Q: What does SevenNet-l3i5 (machine-learned potential) give for a neutral Sn vacancy (site 3 of 3) in La2Pd3InSn4 in P-4m2 (30-atom cell, from the pure elements)?
A: The ΔEf is 0.48 eV.

Task: estimate the r2SCAN meta-GGA result for TaNb3W3 in No. 63.
Answer: electronic density of states near the Fermi level (within about 0.4 eV) 0.805 states/eV per atom and ΔE_mix vs. I4/mmm Ta4W3 and I4/mmm Nb4W3 2.023 meV atom⁻¹